Computed values

crystal  space group  system  theory  remark  quadrupolar coupling constant χ of oxygen-17 [MHz]  net unpaired spin inside the atomic Voronoi polyhedron [electrons]
m-zirconia  -  pair made of a N dopant on an O site and a La dopant on a Zr site, charge -1, spin 1/2, on the O site with 4 Zr at a mean 2.21 Å, about C1 symmetry, nucleus: O with 2 Zr at 1.98 to 2.07 Å and 1 La at 2.24 Å, 4.49 Å from the atom with the most spin  r2SCAN on HSE06 geometries  this charge is never the stable one  1.32  0.021
MgO (magnesium oxide)  #225  pair made of a B dopant on a Mg site and a B dopant on a Mg site, charge +1, spin 1/2, about C2 symmetry, nucleus: O with 6 Mg at 2.01 to 2.15 Å, 4.04 Å from the atom with the most spin, mean of 2 alike  r2SCAN on HSE06 geometries  this charge is never the stable one  -0.34  0.002
baddeleyite-type hafnium oxide  -  pair made of a Zr dopant on a Hf site and a Mg dopant on a Hf site, charge -1, spin 1/2, about C1 symmetry, nucleus: O with 3 Hf at 2.03 to 2.16 Å, 2.82 Å from the atom with the most spin  r2SCAN on HSE06 geometries  this charge is never the stable one  -1.10  0.049
corundum (alumina)  -  Ru dopant on an Al site, charge 0, spin 1/2, about C3 symmetry, nucleus: O with 4 Al at 1.84 to 1.98 Å, 3.84 Å from the atom with the most spin, mean of 3 alike  r2SCAN on HSE06 geometries  -  2.18  0.002